Crystal; Space group; Method; Result
CH6Cl5Hg2N3; No. 20; r2SCAN+rVV10; average volume per atom 15.8 Å^3/atom
Zr2PtGe; No. 11; r2SCAN; "N_4d(E_F) of Zr in states/(eV·Zr atom) 0.93; N_5d(E_F) of Pt in states/(eV·Pt atom) 0.23; N_4s(E_F) of Ge in states/(eV·Ge atom) 0.016; N_4p(E_F) of Ge in states/(eV·Ge atom) 0.24"
ω-FeCu2Al7; -; r2SCAN; "ε″ (interband, 3 eV) 25; ε″ (interband, 5 eV) 7.5"
Co2Pd4As3; No. 38; r2SCAN; "electron occupation of the 4p subshell per arsenic atom 3.6; DOS-weighted average of E − E_F over occupied As 4p states -5.19 eV"
Rb2Ca2NpO6; C2/m; r2SCAN shifted to the HSE06 gap; "direct-transition absorption onset at α = 1 × 10⁴ cm⁻¹ 5.36 eV; calculated energy difference ΔE (absorption onset minus band gap) 1.06 eV; direct-transition absorption onset at α = 10 × 10⁴ cm⁻¹ 5.45 eV; direct absorption coefficient at 589 nm 0.00 per μm; ideal solar cell efficiency for a 0.5 μm thick absorber with direct absorption only 0.0 %"
VPt6Sb; No. 123; r2SCAN; "ε″ (interband, 0.5 eV) 63; ε″ (interband, 0.75 eV) 46; ε″ (interband, 1 eV) 37; ε″ (interband, 1.25 eV) 32; ε″ (interband, 1.5 eV) 30; ε″ (interband, 2 eV) 34"
MgP; No. 136; r2SCAN; hole effective mass in the ab plane 0.32 m0
RbKTl2Te2; No. 164; r2SCAN+rVV10; "hole effective mass in the ab plane 0.48 m0; c-axis hole effective mass 0.78 m0"
Ba4InP4; No. 137; r2SCAN+rVV10; "unscreened free-electron (Drude) plasma energy 1.63 eV; smallest eigenvalue of the unscreened plasma frequency tensor 1.55 eV; lowest-energy plasmon 10.27 eV; solar absorptance at zero transmittance 75 %; VLT (10 nm film) 63 %; width of the energy range where the principal components of Re ε differ in sign 0.00 eV"
Y2Rh5Zn2Sb; No. 127; r2SCAN; "N_4d(E_F) of Y in states/(eV·Y atom) 0.34; N_4d(E_F) of Rh in states/(eV·Rh atom) 0.44; N_3d(E_F) of Zn in states/(eV·Zn atom) 0.015; N_5s(E_F) of Sb in states/(eV·Sb atom) 0.058; N_5p(E_F) of Sb in states/(eV·Sb atom) 0.36"
Rh4CuZn3; No. 139; r2SCAN; "Re(ε) at 633 nm -2.5; ε_2 at 633 nm 11"
Pd9AgZn2; No. 123; r2SCAN; "avg. Bader charge (Pd) -0.15 e; avg. Bader charge (Ag) 0.16 e; avg. Bader charge (Zn) 0.58 e"
Fe3Co5; No. 65; r2SCAN; "intensity reflection coefficient at 450 nm 50 %; intensity reflection coefficient at 550 nm 52 %; intensity reflection coefficient at 633 nm 52 %; intensity reflection coefficient at 650 nm 52 %"
La2AgInSe5; Pnma; r2SCAN + SOC; "SOC-induced valence-band spin splitting 0.00 meV; k-linear spin-splitting coefficient of the valence band 0.00 eV Å; conduction-electron spin splitting 0.00 meV; linear spin-splitting coefficient of the conduction band 0.00 eV Å"
LaCoIr; No. 12; r2SCAN; "electron occupation of the 5d subshell per lanthanum atom 2.4; DOS-weighted average of E − E_F over occupied La 5d states -2.87 eV; electron occupation of the 4f subshell per lanthanum atom 0.3; DOS-weighted average of E − E_F over occupied La 4f states -2.00 eV; electron occupation of the 3d subshell per cobalt atom 7.7; DOS-weighted average of E − E_F over occupied Co 3d states -2.26 eV"
Ba2Pt4Zn3In; No. 115; r2SCAN; "bare plasma frequency ω_pl 4.00 eV; Fermi-surface rms average of v_F 5.79 ×10⁵ m/s; product of resistivity and mean free path 19.3 ×10⁻¹⁶ Ω m²; min. plasma freq. 2.90 eV; maximum plasma energy ħω_p 4.45 eV; electrical resistivity times electron mean free path (ρ·λ) for transport along the best axis 15.7 ×10⁻¹⁶ Ω m²"